First-principles data

Mn<sub>Mg</sub> in ringwoodite (Mg<sub>2</sub>SiO<sub>4</sub>) (on 1 of 16 sublattice sites) was studied in r²SCAN+rVV10, where its substitution energy E<sub>sub</sub> equals 2.50 eV.

N<sub>O</sub> (site 2 of 4) in JBW-type SiO<sub>2</sub> (on 1 of 24 sublattice sites) was studied in HSE, where its substitution energy E<sub>sub</sub> equals 5.40 eV.

Co<sub>2</sub>YGe<sub>2</sub> (#129) was studied in r²SCAN, where its density of electronic states g(E) within roughly 0.2 eV on either side of the Fermi level equals 0.713 states/eV per atom.

The (010) surface of MgTe2 (Pnnm) (17.6 Å film) was studied in GGA-PBEsol, where its conduction band minimum below the vacuum level equals 4.13 eV.

Within PET-OMat-S (machine-learned potential), Si<sub>Sb</sub> (site 1 of 4) in Al<sub>7</sub>P<sub>2</sub>AsSb<sub>4</sub> (#160) (on 1 of 16 sublattice sites) is found to have a substitution energy E<sub>sub</sub> of 0.74 eV.

Within LDA, YSc2Sb3 (I4/mmm) (remark: doubtful: it includes the strain energy of another functional's geometry) is found to have an E<sub>f</sub> of -1.06 eV atom⁻¹.

ordered Cd<sub>0.8</sub>Hg<sub>0.2</sub>S<sub>0.4</sub>Se<sub>0.6</sub> (#8) was studied in HSE (remark: doubtful: it includes the strain energy of another functional's geometry), where its ΔE<sub>mix</sub> vs. Cm Cd<sub>5</sub>S<sub>2</sub>Se<sub>3</sub> and Cm Hg<sub>5</sub>S<sub>2</sub>Se<sub>3</sub> equals 2.403 meV per atom.

Within r²SCAN, Pt<sub>12</sub>W (#204) is found to have a lattice parameter a of 7.437 Å.

As<sub>Mo</sub> in MoBaO<sub>4</sub> (#15) (on 1 of 4 sublattice sites) was studied in r²SCAN, where its lattice parameter a equals 7.900 Å, its cell parameter along the b axis equals 12.78 Å, its cell length c equals 5.584 Å, its average distance from the dopant site to its 4 nearest neighbors equals 1.703 Å and its relative change in volume per atom equals -0.789 %.

Within HSE, ZnNi<sub>4</sub>O<sub>5</sub> (#12) (remark: not the ground state; doubtful) is found to have a calculated E<sub>g</sub> of 3.35 eV.

Within LDA, Al<sub>5</sub>Ni<sub>2</sub>RhCo<sub>2</sub> (#38) is found to have a density of electronic states g(E) within roughly 0.4 eV on either side of the Fermi level of 0.487 states/eV per atom.

Within rSCAN, TaNbVO6 (Cm) is found to have a maximum site-projected spin moment of 2.626 Bohr magnetons.